Relaxed structures from a DFT study of interstitial Li at the Si core of the basal 90° Shockley partial in SiC (P63mc)

They can include metastable forms and reference structures, such as a clean host or a free molecule. Learned potentials proposed many of the starting structures, and made any amorphous part.

The defect in the dipole's cell (C448LiSi448, charge +3), relaxed in r2SCAN:
897
Lattice="19.5304 -20.1947 -1.4829 17.7455 20.1947 1.5496 0 0 12.3107" pbc="T T T"
C 7.012 -2.977 -0.084
Si 5.334 -2.252 -0.102
C 19.103 -17.968 -0.027
Si 20.906 -17.344 -0.03
C 20.984 -15.45 -0.008
C 15.692 -15.421 -0.007
Si 17.469 -14.796 -0.003
Si 22.778 -14.829 -0.002
C 17.5 -12.905 0.016
C 22.815 -12.922 0.023
Si 15.74 -12.269 0.019
Si 21.043 -12.288 0.022
Si 26.39 -12.324 0.046
C 10.43 -10.41 0.026
C 15.737 -10.393 0.035
C 21.052 -10.391 0.039
Si 13.964 -9.772 0.036
Si 19.272 -9.76 0.041
Si 24.619 -9.758 0.047
C 8.649 -7.947 0.006
Si 10.421 -7.351 0.039
C 31.819 -5.322 0.033
Si 6.936 -4.849 -0.032
Si 28.227 -4.659 -0.021
C 33.745 -2.815 0
C 28.189 -2.608 0.007
Si 31.993 -2.158 -0.01
C 26.4 -10.401 0.051
C 13.942 -7.897 0.052
C 19.25 -7.862 0.059
C 24.617 -7.832 0.062
C 29.978 -7.835 0.053
Si 15.696 -7.256 0.06
Si 21.019 -7.235 0.062
Si 26.401 -7.199 0.063
C 10.413 -5.505 0.062
C 15.645 -5.373 0.084
C 20.967 -5.338 0.08
C 26.391 -5.25 0.078
Si 12.139 -4.815 0.085
Si 17.39 -4.726 0.087
Si 22.726 -4.696 0.077
C 12.085 -2.932 0.132
C 17.28 -2.834 0.108
C 22.632 -2.795 0.103
Si 15.479 -2.217 0.121
Si 20.79 -2.186 0.104
Si 26.167 -2.024 0.061
C 15.259 -0.333 0.147
C 20.598 -0.301 0.115
Si 18.772 0.328 0.115
Si 10.321 -2.405 0.156
Si 13.427 0.279 0.196
Si 24.043 0.391 0.175
C 25.837 -0.199 0.266
C 9.898 -0.572 0.453
C 8.31 -0.557 1.101
C 29.643 -0.183 1.344
C 4.436 -2.873 1.449
Si 7.891 -2.389 1.442
C 2.927 -0.317 1.417
Si 4.76 0.293 1.367
C 4.937 2.184 1.431
Si 6.779 2.765 1.439
Si 18.251 -17.329 1.515
C 23.657 -15.472 1.533
C 18.328 -15.44 1.533
Si 14.838 -14.769 1.535
Si 20.114 -14.811 1.535
Si 7.768 -7.345 1.538
C 7.78 -5.491 1.521
C 31.022 -2.763 1.54
Si 2.714 -2.212 1.454
Si 34.68 -2.187 1.535
Si 29.281 -2.028 1.51
C 34.882 -0.291 1.508
Si 36.691 0.336 1.511
Si 31.437 0.398 1.458
C 31.595 2.279 1.516
Si 33.373 2.891 1.525
Si 28.168 3.038 1.542
C 6.82 4.675 1.494
C 28.18 4.876 1.549
Si 29.952 5.464 1.549
Si 10.435 10.422 1.545
C 15.802 12.31 1.532
C 21.101 12.287 1.534
Si 17.588 12.932 1.529
Si 22.873 12.892 1.535
Si 12.251 12.962 1.531
C 17.646 14.826 1.508
C 22.909 14.767 1.512
Si 14.112 15.479 1.508
Si 19.439 15.453 1.502
C 19.554 17.351 1.471
Si 17.814 17.996 1.475
C 14.857 -12.891 1.554
C 20.151 -12.912 1.557
C 25.488 -12.948 1.577
Si 13.095 -12.262 1.555
Si 18.385 -12.28 1.558
Si 23.713 -12.301 1.567
C 13.089 -10.401 1.571
C 18.389 -10.392 1.576
C 23.725 -10.39 1.583
Si 11.314 -9.799 1.568
Si 16.614 -9.761 1.578
Si 21.939 -9.762 1.583
Si 27.293 -9.763 1.593
C 11.303 -7.941 1.578
C 16.589 -7.873 1.596
C 21.924 -7.855 1.599
C 27.298 -7.825 1.599
Si 13.054 -7.293 1.593
Si 18.35 -7.242 1.601
Si 23.696 -7.233 1.603
Si 29.085 -7.2 1.591
C 13.02 -5.422 1.619
C 18.296 -5.354 1.621
C 23.638 -5.325 1.62
C 29.096 -5.242 1.581
Si 9.543 -4.914 1.602
Si 14.752 -4.75 1.627
Si 20.049 -4.714 1.624
Si 25.383 -4.703 1.624
Si 30.941 -4.67 1.569
Li 27.258 -3.362 1.581
C 19.939 -2.819 1.641
C 25.359 -2.748 1.648
Si 18.123 -2.2 1.646
C 10.512 2.085 1.648
C 15.941 2.203 1.645
C 21.249 2.233 1.635
C 26.433 2.393 1.631
Si 12.305 2.768 1.646
Si 17.699 2.84 1.633
Si 22.976 2.892 1.634
C 12.239 4.671 1.603
C 17.617 4.727 1.606
C 22.921 4.768 1.604
Si 8.628 5.281 1.561
Si 14.022 5.33 1.601
Si 19.377 5.37 1.601
Si 24.659 5.447 1.593
C 8.637 7.216 1.555
C 13.995 7.238 1.578
C 19.342 7.26 1.58
C 24.644 7.308 1.576
C 29.955 7.326 1.564
Si 12.207 7.857 1.569
Si 17.559 7.881 1.576
Si 22.868 7.904 1.577
Si 28.182 7.934 1.567
C 12.21 9.774 1.551
C 17.553 9.772 1.557
C 22.857 9.771 1.562
Si 15.779 10.406 1.551
Si 21.089 10.402 1.555
Si 26.398 10.388 1.566
C 9.559 -3.085 1.667
C 14.654 -2.858 1.658
Si 12.867 -2.258 1.68
Si 23.471 -2.153 1.652
C 17.928 -0.315 1.657
C 23.221 -0.276 1.692
Si 16.106 0.311 1.675
Si 21.411 0.346 1.664
C 12.58 -0.376 1.762
Si 10.706 0.186 1.892
Si 26.624 0.555 1.862
Si 7.494 0.207 2.748
Si 28.833 0.555 2.835
C 5.619 -0.359 2.877
Si 20.904 -17.344 3.048
Si 6.936 -4.849 3.045
C 7.012 -2.977 2.994
Si 5.334 -2.252 2.975
C 32.238 -0.264 3.008
Si 2.074 0.322 2.966
Si 34.042 0.354 3.04
C 7.686 2.105 2.968
C 2.239 2.214 2.987
Si 4.058 2.825 2.979
Si 5.931 5.328 3.035
C 20.29 14.81 3.046
Si 22.072 15.425 3.042
Si 16.786 15.464 3.044
C 16.897 17.363 3.02
C 19.099 -17.969 3.052
C 20.982 -15.451 3.071
C 15.688 -15.423 3.07
Si 17.466 -14.797 3.074
Si 22.778 -14.829 3.076
C 17.499 -12.906 3.094
C 22.814 -12.922 3.101
Si 15.739 -12.27 3.095
Si 21.042 -12.288 3.1
Si 26.39 -12.324 3.123
C 10.429 -10.412 3.104
C 15.736 -10.394 3.113
C 21.052 -10.392 3.118
C 26.4 -10.401 3.129
Si 13.964 -9.773 3.113
Si 19.271 -9.761 3.119
Si 24.619 -9.759 3.126
C 8.649 -7.948 3.083
C 13.942 -7.898 3.13
C 19.25 -7.863 3.137
C 24.616 -7.833 3.139
C 29.977 -7.833 3.131
Si 10.421 -7.351 3.116
Si 15.696 -7.256 3.138
Si 21.017 -7.236 3.142
Si 26.4 -7.201 3.14
C 10.413 -5.505 3.14
C 26.389 -5.256 3.149
C 31.816 -5.321 3.111
C 33.74 -2.813 3.08
C 28.186 -2.61 3.1
Si 31.985 -2.153 3.073
C 34.206 2.241 3.061
C 29.01 2.396 3.055
Si 9.546 2.69 3.139
Si 30.773 2.954 3.057
C 9.529 4.625 3.118
C 14.938 4.71 3.146
C 20.277 4.741 3.145
C 25.545 4.841 3.13
C 30.813 4.819 3.08
Si 11.322 5.292 3.132
Si 16.709 5.355 3.141
Si 22.026 5.393 3.138
Si 27.299 5.482 3.094
C 11.313 7.218 3.11
C 16.674 7.253 3.118
C 21.998 7.273 3.119
C 27.296 7.333 3.103
Si 9.533 7.855 3.095
Si 14.887 7.87 3.113
Si 20.219 7.889 3.116
Si 25.52 7.924 3.112
C 9.539 9.783 3.084
C 14.885 9.772 3.094
C 20.209 9.77 3.097
C 25.512 9.778 3.106
Si 13.109 10.409 3.088
Si 18.439 10.406 3.092
Si 23.738 10.393 3.098
C 13.13 12.325 3.073
C 18.459 12.301 3.071
C 23.74 12.263 3.079
Si 14.926 12.94 3.068
Si 20.236 12.921 3.069
C 14.979 14.84 3.05
C 15.646 -5.373 3.162
C 20.964 -5.34 3.161
Si 12.139 -4.815 3.162
Si 17.391 -4.726 3.165
Si 22.722 -4.699 3.172
Si 28.225 -4.656 3.182
C 12.085 -2.932 3.209
C 17.281 -2.833 3.186
C 22.622 -2.801 3.186
Si 10.321 -2.405 3.234
Si 15.481 -2.217 3.198
Si 20.783 -2.185 3.184
Si 26.178 -2.041 3.243
C 15.261 -0.332 3.225
C 20.576 -0.302 3.198
Si 18.763 0.327 3.196
Si 24.021 0.386 3.244
C 13.248 2.171 3.197
C 18.606 2.217 3.176
C 23.862 2.269 3.176
Si 15.02 2.818 3.18
Si 20.349 2.859 3.169
Si 25.559 2.99 3.158
C 25.818 -0.205 3.346
Si 13.428 0.279 3.273
C 9.898 -0.572 3.53
C 8.31 -0.557 4.178
C 29.615 -0.204 4.412
Si 4.761 0.293 4.444
C 4.437 -2.874 4.527
Si 7.891 -2.389 4.519
Si 2.715 -2.212 4.531
C 2.929 -0.317 4.494
Si 31.404 0.394 4.52
C 4.938 2.184 4.509
Si 6.78 2.765 4.516
C 17.999 19.893 4.534
Si 18.248 -17.329 4.592
C 23.657 -15.472 4.61
C 18.325 -15.44 4.61
Si 14.836 -14.768 4.61
Si 20.112 -14.811 4.613
C 14.856 -12.892 4.631
C 20.15 -12.913 4.635
Si 13.093 -12.264 4.632
Si 18.384 -12.28 4.636
Si 23.713 -12.301 4.645
C 13.088 -10.403 4.649
Si 11.314 -9.8 4.645
Si 7.768 -7.345 4.616
C 7.781 -5.492 4.599
C 30.996 -2.766 4.617
Si 34.67 -2.187 4.615
Si 29.218 -2.064 4.596
C 34.858 -0.29 4.592
Si 36.681 0.336 4.592
C 31.585 2.275 4.589
Si 33.365 2.889 4.598
Si 28.164 3.041 4.6
C 6.821 4.675 4.572
C 28.179 4.876 4.623
Si 8.628 5.281 4.639
Si 29.951 5.463 4.62
C 8.637 7.216 4.633
C 29.955 7.324 4.641
Si 12.207 7.857 4.647
Si 28.182 7.931 4.644
C 12.21 9.775 4.629
C 17.553 9.772 4.634
C 22.858 9.77 4.639
Si 10.434 10.423 4.622
Si 15.779 10.406 4.629
Si 21.089 10.402 4.633
Si 26.398 10.388 4.644
C 15.802 12.31 4.611
C 21.101 12.286 4.612
Si 17.588 12.932 4.607
Si 22.873 12.892 4.613
Si 12.249 12.963 4.609
C 17.645 14.826 4.587
C 22.909 14.766 4.59
Si 14.11 15.48 4.586
Si 19.439 15.454 4.581
C 19.553 17.351 4.551
Si 17.813 17.996 4.555
C 25.488 -12.948 4.655
C 18.388 -10.393 4.654
C 23.725 -10.391 4.661
Si 16.614 -9.762 4.656
Si 21.941 -9.759 4.66
Si 27.293 -9.762 4.672
C 11.303 -7.942 4.655
C 16.589 -7.873 4.674
C 21.928 -7.851 4.677
C 27.298 -7.825 4.678
Si 13.054 -7.293 4.671
Si 18.35 -7.242 4.68
Si 23.703 -7.22 4.682
Si 29.089 -7.208 4.677
C 13.02 -5.422 4.697
C 18.295 -5.354 4.7
C 23.664 -5.312 4.697
C 29.115 -5.266 4.688
Si 9.543 -4.914 4.68
Si 14.752 -4.749 4.705
Si 20.048 -4.715 4.705
Si 25.438 -4.66 4.703
Si 30.944 -4.672 4.652
C 9.559 -3.085 4.744
C 14.654 -2.858 4.736
C 19.938 -2.819 4.724
C 25.333 -2.753 4.74
Si 18.122 -2.199 4.727
Si 23.464 -2.16 4.734
C 17.926 -0.314 4.74
Si 21.397 0.346 4.741
C 10.512 2.085 4.726
C 15.941 2.203 4.724
C 21.247 2.233 4.713
C 26.425 2.405 4.695
Si 12.305 2.768 4.724
Si 17.698 2.841 4.712
Si 22.974 2.893 4.705
C 12.239 4.671 4.681
C 17.617 4.728 4.685
C 22.921 4.768 4.681
Si 14.022 5.33 4.679
Si 19.377 5.371 4.679
Si 24.659 5.445 4.667
C 13.995 7.238 4.655
C 19.342 7.26 4.658
C 24.645 7.306 4.655
Si 17.559 7.881 4.654
Si 22.868 7.904 4.655
Si 12.868 -2.258 4.757
C 12.58 -0.376 4.839
C 23.201 -0.28 4.764
Si 16.105 0.311 4.756
Si 26.6 0.569 4.898
Si 10.706 0.186 4.97
Si 7.494 0.207 5.825
Si 28.781 0.568 5.859
C 5.62 -0.359 5.955
Si 2.075 0.322 6.041
C 7.686 2.105 6.046
C 19.099 -17.969 6.127
Si 20.904 -17.344 6.124
C 20.982 -15.451 6.148
C 15.685 -15.42 6.149
Si 6.936 -4.849 6.123
C 7.012 -2.977 6.071
Si 5.335 -2.252 6.053
Si 31.955 -2.159 6.149
C 32.172 -0.262 6.099
Si 34.025 0.359 6.126
C 2.239 2.213 6.064
C 34.194 2.242 6.14
C 29.007 2.392 6.12
Si 4.058 2.825 6.056
Si 30.768 2.958 6.121
Si 5.931 5.328 6.112
C 18.459 12.301 6.149
Si 14.925 12.941 6.147
Si 20.237 12.921 6.147
C 14.977 14.842 6.129
C 20.29 14.81 6.124
Si 22.073 15.425 6.12
Si 16.784 15.465 6.123
C 16.891 17.366 6.1
Si 17.467 -14.796 6.152
Si 22.778 -14.829 6.153
C 17.498 -12.906 6.172
C 22.814 -12.922 6.178
Si 15.738 -12.271 6.173
Si 21.042 -12.288 6.177
Si 26.39 -12.323 6.201
C 10.43 -10.412 6.181
C 15.736 -10.395 6.191
C 21.052 -10.391 6.195
C 26.399 -10.401 6.207
Si 13.964 -9.773 6.191
Si 19.272 -9.76 6.197
Si 24.619 -9.757 6.204
C 8.649 -7.948 6.161
C 13.942 -7.898 6.208
C 19.251 -7.862 6.215
C 24.616 -7.834 6.217
C 29.98 -7.839 6.212
Si 10.421 -7.351 6.194
Si 15.696 -7.256 6.216
Si 21.02 -7.234 6.219
Si 26.397 -7.196 6.219
C 10.413 -5.505 6.217
C 15.645 -5.373 6.239
C 20.97 -5.338 6.238
C 26.382 -5.263 6.229
C 31.816 -5.317 6.193
Si 12.139 -4.815 6.24
Si 17.39 -4.726 6.243
Si 22.734 -4.698 6.245
Si 28.175 -4.603 6.202
C 33.722 -2.805 6.159
C 28.156 -2.621 6.157
Si 9.546 2.69 6.217
Si 20.351 2.859 6.248
Si 25.56 2.994 6.215
C 9.529 4.624 6.196
C 14.938 4.71 6.224
C 20.278 4.741 6.223
C 25.548 4.837 6.211
C 30.81 4.819 6.156
Si 11.322 5.292 6.21
Si 16.709 5.355 6.219
Si 22.026 5.393 6.216
Si 27.303 5.475 6.172
C 11.313 7.217 6.188
C 16.674 7.253 6.196
C 21.998 7.272 6.197
C 27.298 7.327 6.183
Si 9.532 7.855 6.172
Si 14.886 7.87 6.191
Si 20.219 7.889 6.194
Si 25.521 7.922 6.19
C 9.539 9.783 6.161
C 14.885 9.772 6.171
C 20.209 9.77 6.175
C 25.513 9.776 6.184
Si 13.109 10.41 6.166
Si 18.44 10.406 6.17
Si 23.739 10.392 6.176
C 13.129 12.327 6.151
C 23.741 12.262 6.157
C 12.085 -2.932 6.287
C 17.279 -2.833 6.264
C 22.623 -2.797 6.273
Si 10.321 -2.405 6.312
Si 15.479 -2.217 6.276
Si 20.785 -2.187 6.267
Si 26.219 -2.108 6.267
C 15.259 -0.332 6.304
C 20.583 -0.301 6.284
Si 18.765 0.327 6.278
Si 23.995 0.385 6.299
C 13.248 2.171 6.275
C 18.608 2.217 6.255
C 23.866 2.268 6.251
Si 15.019 2.819 6.258
C 25.803 -0.238 6.372
Si 13.427 0.279 6.352
C 9.898 -0.572 6.608
C 8.31 -0.557 7.256
C 29.348 -0.191 7.535
Si 4.761 0.293 7.522
C 4.437 -2.874 7.604
Si 7.891 -2.389 7.597
Si 2.716 -2.212 7.608
C 2.929 -0.317 7.57
Si 31.418 0.435 7.624
C 4.938 2.184 7.586
Si 6.78 2.765 7.594
C 6.821 4.675 7.65
C 19.553 17.351 7.628
Si 17.813 17.996 7.631
C 18.002 19.892 7.608
Si 18.251 -17.328 7.669
C 23.657 -15.472 7.688
C 18.327 -15.439 7.687
Si 14.838 -14.768 7.693
Si 20.114 -14.81 7.69
C 14.855 -12.893 7.71
C 20.151 -12.912 7.712
C 25.488 -12.948 7.732
Si 13.093 -12.263 7.711
Si 18.385 -12.28 7.714
Si 23.713 -12.3 7.723
C 13.088 -10.403 7.725
C 18.389 -10.392 7.732
C 23.726 -10.391 7.738
Si 11.314 -9.799 7.723
Si 16.614 -9.761 7.733
Si 21.942 -9.758 7.738
Si 27.293 -9.761 7.748
C 11.303 -7.942 7.733
Si 7.768 -7.345 7.694
Si 13.054 -7.293 7.748
Si 29.084 -7.195 7.744
C 7.781 -5.492 7.677
C 29.095 -5.25 7.732
Si 30.923 -4.666 7.723
C 30.969 -2.741 7.696
Si 34.67 -2.186 7.688
Si 29.159 -2.099 7.681
C 34.867 -0.29 7.658
Si 36.686 0.336 7.663
C 31.568 2.293 7.673
Si 33.369 2.897 7.679
Si 28.181 3.015 7.672
C 28.179 4.852 7.705
Si 8.628 5.281 7.716
Si 24.662 5.443 7.747
Si 29.949 5.457 7.699
C 8.637 7.215 7.71
C 13.995 7.238 7.733
C 19.342 7.26 7.736
C 24.646 7.304 7.733
C 29.953 7.318 7.719
Si 12.207 7.857 7.725
Si 17.559 7.881 7.732
Si 22.868 7.903 7.732
Si 28.181 7.931 7.721
C 12.21 9.773 7.707
C 17.553 9.772 7.712
C 22.859 9.77 7.717
Si 10.435 10.421 7.701
Si 15.779 10.406 7.707
Si 21.09 10.401 7.711
Si 26.398 10.387 7.721
C 15.802 12.31 7.688
C 21.101 12.286 7.69
Si 17.589 12.932 7.684
Si 22.873 12.891 7.691
Si 12.249 12.964 7.689
C 17.646 14.826 7.664
C 22.91 14.766 7.667
Si 14.106 15.483 7.665
Si 19.439 15.453 7.658
C 16.589 -7.873 7.752
C 21.93 -7.85 7.755
C 27.298 -7.826 7.754
Si 18.351 -7.242 7.757
Si 23.706 -7.218 7.759
C 13.02 -5.422 7.775
C 18.296 -5.354 7.777
C 23.669 -5.31 7.776
Si 9.543 -4.914 7.758
Si 14.751 -4.75 7.783
Si 20.05 -4.715 7.781
Si 25.445 -4.66 7.78
C 9.559 -3.085 7.822
C 14.653 -2.858 7.814
C 19.934 -2.82 7.801
C 25.366 -2.744 7.814
Si 12.867 -2.258 7.835
Si 18.12 -2.2 7.804
Si 23.488 -2.164 7.812
C 17.924 -0.315 7.819
Si 16.104 0.311 7.834
Si 21.411 0.348 7.826
C 10.512 2.085 7.803
C 15.941 2.203 7.802
C 21.256 2.234 7.793
C 26.443 2.37 7.768
Si 12.305 2.768 7.801
Si 17.699 2.841 7.79
Si 22.98 2.897 7.783
C 12.239 4.671 7.758
C 17.617 4.728 7.763
C 22.924 4.768 7.759
Si 14.022 5.329 7.757
Si 19.377 5.371 7.757
C 12.58 -0.376 7.917
C 23.245 -0.275 7.856
Si 26.416 0.571 7.868
Si 10.706 0.186 8.047
Si 7.494 0.207 8.903
C 5.62 -0.359 9.032
C 7.012 -2.977 9.149
Si 5.335 -2.252 9.13
Si 2.076 0.322 9.118
Si 29.055 0.59 9.135
C 7.686 2.105 9.123
C 2.24 2.213 9.14
Si 4.058 2.825 9.133
C 19.102 -17.968 9.204
Si 20.906 -17.344 9.201
C 20.983 -15.45 9.225
C 15.689 -15.42 9.227
Si 17.469 -14.795 9.23
Si 22.778 -14.828 9.231
C 17.499 -12.905 9.249
C 8.649 -7.948 9.239
Si 6.936 -4.849 9.201
C 33.728 -2.807 9.231
Si 31.965 -2.158 9.22
C 32.211 -0.259 9.157
Si 34.045 0.358 9.19
C 34.2 2.243 9.214
C 28.988 2.385 9.23
Si 30.787 2.967 9.229
C 30.805 4.82 9.241
Si 5.932 5.328 9.19
Si 9.532 7.854 9.25
C 9.538 9.781 9.238
C 14.885 9.771 9.249
Si 13.11 10.409 9.243
Si 18.44 10.406 9.247
C 13.131 12.326 9.227
C 18.46 12.301 9.226
C 23.741 12.262 9.235
Si 14.927 12.941 9.223
Si 20.237 12.921 9.224
C 14.979 14.843 9.204
C 20.291 14.809 9.201
Si 22.073 15.425 9.197
Si 16.785 15.465 9.199
C 16.89 17.366 9.175
C 22.815 -12.922 9.256
Si 15.739 -12.27 9.252
Si 21.043 -12.287 9.255
Si 26.39 -12.323 9.279
C 10.43 -10.411 9.258
C 15.736 -10.394 9.268
C 21.053 -10.39 9.273
C 26.4 -10.401 9.284
Si 13.964 -9.773 9.268
Si 19.273 -9.76 9.274
Si 24.619 -9.757 9.281
C 13.942 -7.898 9.285
C 19.252 -7.862 9.292
C 24.617 -7.834 9.295
C 29.98 -7.839 9.28
Si 10.421 -7.351 9.271
Si 15.696 -7.256 9.293
Si 21.021 -7.234 9.296
Si 26.398 -7.197 9.296
C 10.413 -5.505 9.295
C 15.645 -5.373 9.317
C 20.97 -5.338 9.315
C 26.388 -5.265 9.309
C 31.818 -5.318 9.258
Si 12.139 -4.815 9.317
Si 17.39 -4.727 9.32
Si 22.734 -4.698 9.318
Si 28.187 -4.617 9.266
C 17.279 -2.834 9.342
C 22.622 -2.799 9.34
C 28.185 -2.65 9.259
Si 20.786 -2.189 9.34
Si 26.289 -2.117 9.336
C 18.61 2.217 9.332
C 23.881 2.278 9.33
Si 9.546 2.69 9.294
Si 15.019 2.819 9.336
Si 20.354 2.86 9.326
Si 25.58 2.986 9.338
C 9.529 4.624 9.274
C 14.938 4.71 9.301
C 20.279 4.741 9.3
C 25.555 4.83 9.283
Si 11.322 5.292 9.288
Si 16.709 5.355 9.296
Si 22.027 5.393 9.295
Si 27.305 5.477 9.252
C 11.312 7.217 9.265
C 16.674 7.253 9.274
C 21.998 7.272 9.274
C 27.298 7.328 9.258
Si 14.887 7.87 9.269
Si 20.219 7.889 9.271
Si 25.521 7.922 9.267
C 20.21 9.77 9.253
C 25.513 9.777 9.261
Si 23.739 10.392 9.253
C 12.085 -2.932 9.364
Si 10.321 -2.405 9.389
Si 15.479 -2.217 9.354
C 15.258 -0.333 9.381
C 20.587 -0.303 9.358
Si 13.427 0.279 9.429
Si 18.767 0.327 9.354
Si 24.045 0.419 9.387
C 13.248 2.171 9.353
C 26.108 -0.211 9.471
C 9.898 -0.572 9.685
C 8.31 -0.557 10.334
C 2.929 -0.317 10.648
C 29.657 -0.217 10.628
Si 4.761 0.293 10.599
Si 18.254 -17.328 10.748
C 4.437 -2.874 10.681
Si 7.891 -2.389 10.675
Si 2.715 -2.212 10.686
C 34.873 -0.29 10.732
Si 36.689 0.336 10.739
Si 31.465 0.399 10.716
C 4.938 2.184 10.664
Si 6.78 2.765 10.671
C 6.821 4.675 10.727
C 17.646 14.826 10.741
C 22.91 14.766 10.745
Si 14.108 15.482 10.738
Si 19.439 15.453 10.735
C 19.554 17.351 10.704
Si 17.814 17.996 10.707
C 18.003 19.893 10.682
C 23.657 -15.472 10.765
C 18.329 -15.439 10.765
Si 14.841 -14.765 10.771
Si 20.114 -14.81 10.768
C 14.858 -12.889 10.787
C 20.151 -12.912 10.789
C 25.488 -12.948 10.81
Si 13.095 -12.261 10.79
Si 18.385 -12.28 10.791
Si 23.713 -12.3 10.8
C 13.089 -10.401 10.804
C 18.389 -10.392 10.809
C 23.726 -10.391 10.816
Si 11.314 -9.799 10.801
Si 16.614 -9.761 10.811
Si 21.942 -9.758 10.816
Si 27.293 -9.763 10.826
C 11.303 -7.941 10.811
C 16.589 -7.873 10.829
C 21.93 -7.85 10.833
C 27.299 -7.825 10.832
Si 7.768 -7.345 10.771
Si 13.054 -7.293 10.826
Si 18.35 -7.242 10.834
Si 23.706 -7.217 10.835
Si 29.091 -7.212 10.817
C 7.781 -5.491 10.754
C 29.12 -5.271 10.787
Si 9.543 -4.914 10.835
Si 25.446 -4.653 10.849
Si 30.951 -4.678 10.797
C 31.009 -2.77 10.778
Si 34.676 -2.187 10.764
Si 29.231 -2.091 10.754
C 31.589 2.28 10.754
Si 33.376 2.894 10.761
Si 28.166 3.049 10.803
C 12.239 4.671 10.836
C 17.617 4.728 10.84
C 22.926 4.767 10.836
C 28.182 4.878 10.784
Si 8.628 5.281 10.794
Si 14.021 5.329 10.834
Si 19.377 5.371 10.835
Si 24.664 5.442 10.827
Si 29.952 5.468 10.788
C 8.637 7.215 10.788
C 13.995 7.238 10.811
C 19.342 7.26 10.813
C 24.647 7.304 10.808
C 29.955 7.326 10.798
Si 12.207 7.857 10.802
Si 17.559 7.881 10.809
Si 22.869 7.902 10.809
Si 28.182 7.933 10.8
C 12.21 9.773 10.784
C 17.553 9.772 10.79
C 22.859 9.77 10.794
Si 10.435 10.421 10.775
Si 15.78 10.406 10.784
Si 21.09 10.401 10.788
Si 26.398 10.388 10.799
C 15.802 12.31 10.765
C 21.101 12.286 10.767
Si 17.589 12.932 10.762
Si 22.873 12.892 10.768
Si 12.249 12.963 10.76
C 13.02 -5.422 10.852
C 18.295 -5.354 10.854
C 23.671 -5.308 10.853
Si 14.751 -4.75 10.86
Si 20.049 -4.715 10.856
C 9.559 -3.085 10.9
C 14.653 -2.858 10.891
C 19.938 -2.82 10.877
C 25.355 -2.734 10.855
Si 12.867 -2.258 10.913
Si 18.122 -2.201 10.881
Si 23.485 -2.162 10.87
C 17.926 -0.315 10.893
C 23.278 -0.276 10.911
Si 16.105 0.311 10.91
Si 21.425 0.35 10.888
C 10.512 2.085 10.881
C 15.942 2.203 10.879
C 21.258 2.234 10.866
C 26.439 2.401 10.875
Si 12.305 2.768 10.879
Si 17.699 2.841 10.867
Si 22.983 2.895 10.873
C 12.579 -0.376 10.995
Si 10.705 0.186 11.125
Si 26.679 0.582 11.134
Si 7.494 0.207 11.981
C 5.619 -0.359 12.11
Si 28.855 0.572 12.111
C 32.256 -0.267 12.248
Si 2.075 0.322 12.196
C 7.686 2.105 12.201
C 2.24 2.214 12.218
Si 4.058 2.825 12.211
Si 34.058 0.354 12.276
C 34.209 2.242 12.294
C 29.023 2.409 12.3
Si 30.782 2.963 12.304
C 30.817 4.825 12.316
Si 5.932 5.328 12.268
Si 27.3 5.483 12.334
C 11.313 7.217 12.343
C 27.296 7.334 12.337
Si 9.533 7.855 12.328
Si 14.886 7.87 12.346
Si 20.219 7.889 12.349
Si 25.52 7.924 12.345
C 9.539 9.783 12.316
C 14.885 9.772 12.326
C 20.209 9.77 12.33
C 25.512 9.778 12.338
Si 13.109 10.409 12.32
Si 18.44 10.406 12.325
Si 23.738 10.393 12.331
C 13.129 12.327 12.303
C 18.459 12.301 12.304
C 23.74 12.263 12.312
Si 14.926 12.94 12.3
Si 20.237 12.921 12.302
C 14.978 14.841 12.28
C 20.29 14.81 12.279
Si 22.073 15.425 12.275
Si 16.785 15.465 12.276
C 16.894 17.364 12.251
C 13.248 2.171 12.43
C 18.61 2.217 12.407
C 23.867 2.27 12.412
Si 9.546 2.69 12.372
Si 15.019 2.819 12.413
Si 20.354 2.858 12.403
Si 25.563 2.99 12.411
C 9.529 4.624 12.351
C 14.938 4.71 12.379
C 20.279 4.74 12.377
C 25.547 4.84 12.367
Si 11.322 5.292 12.365
Si 16.709 5.355 12.374
Si 22.027 5.392 12.373
C 16.674 7.253 12.351
C 21.998 7.272 12.351
C 18.003 19.893 13.761
